Calculations on the gas-phase reaction Al(CH2tBu)Cl2 → AlCl2 + CH2tBu with PBE0-D3(BJ) yield an Al-C internuclear distance to the outgoing ligand in the undissociated reactant of 1.941 Å, a total Wiberg-Mayer bond order to the dissociating ligand of 0.82, a relaxed bond force constant k_relaxed for the bond that dissociates of 235 N/m, a Q_Bader(L), L = leaving ligand, reactant geometry of -0.68 e and a bond snapping energy (electronic, unrelaxed fragments) of 367 kJ/mol.

Calculations on the gas-phase reaction AlEtCl2 → AlCl2 + Et with PBE0-D3(BJ) yield an Al-C internuclear distance to the outgoing ligand in the undissociated reactant of 1.938 Å, a total Wiberg-Mayer bond order to the dissociating ligand of 0.83, a relaxed bond force constant k_relaxed for the bond that dissociates of 236 N/m, a Q_Bader(L), L = leaving ligand, reactant geometry of -0.69 e and a bond snapping energy (electronic, unrelaxed fragments) of 359 kJ/mol.

Calculations on the gas-phase reaction AlBr3(C2H4) → AlBr3 + C2H4 with PBE0-D3(BJ) yield an Al-C internuclear distance to the outgoing ligand in the undissociated reactant of 2.521 Å, a total Wiberg-Mayer bond order to the dissociating ligand of 0.32, a Q_Bader(L), L = leaving ligand, reactant geometry of 0.02 e and a bond snapping energy (electronic, unrelaxed fragments) of 86 kJ/mol.